First-principles data

| Formula | System | Method | Remark | Final-state (FS) bond length of the new C–Hf bond [Å] |
|---|---|---|---|---|
| a-HfO₂ with 6.7 F/nm² | reaction F* + Hf(MeCp)2Me(OMe) → Me* + Hf(MeCp)2F(OMe) (Hf(MeCp)2Me(OMe) = methoxo(methyl)bis(methylcyclopentadienyl)hafnium), supercell area of 1.19 nm² | r²SCAN+rVV10 | one patch of a glass that a learned potential made; the slab has a lower form | 2.19 |